{"formula": "In6PAs2Sb3", "sg": "#1", "xc": "DFT-r2SCAN", "volume [Å³ per atom]": 31.3}